Computed values

Calculations on SnGaKO4 (Pmmn) with r2SCAN meta-GGA yield a magnetic moment per atom of 0.00 μ_B/atom.

With r2SCAN meta-GGA, we obtain for Nb2LiB2 (P4/mbm) a magnetic moment per atom of 0.00 μ_B/atom.

Calculations on Mo6BaS8 (R-3) with r2SCAN meta-GGA yield a magnetic moment per atom of 0.13 μ_B/atom.

With r²SCAN+rVV10, we obtain for Mo6HoSe6S2 (R-3) (remark: 4f moments left out) a magnetic moment per atom of 0.00 μ_B/atom.

Calculations on Hg3SeO10Te2 (P21) with r²SCAN+rVV10 yield a magnetic moment per atom of 0.00 μ_B/atom.

Calculations on Ir2Y7Se2 (Imm2) with r²SCAN+rVV10 yield a magnetic moment per atom of 0.00 μ_B/atom.

With r2SCAN meta-GGA, we obtain for ZnPtRhSc (F-43m) a magnetic moment per atom of 0.00 μ_B/atom.

With r²SCAN+rVV10, we obtain for Y2PBr2 (R-3m) a magnetic moment per atom of 0.00 μ_B/atom.

Calculations on ReZr10Sb5 (I422) with r2SCAN meta-GGA yield a magnetic moment per atom of 0.00 μ_B/atom.

Calculations on SrLiH2Br (P4mm) with r2SCAN meta-GGA yield a magnetic moment per atom of 0.00 μ_B/atom.

With HSE06 hybrid DFT, we obtain for TiNF (Imma) a magnetic moment per atom of 0.00 μ_B/atom.

With r2SCAN meta-GGA, we obtain for ReVO6 (C2) a magnetic moment per atom of 0.00 μ_B/atom.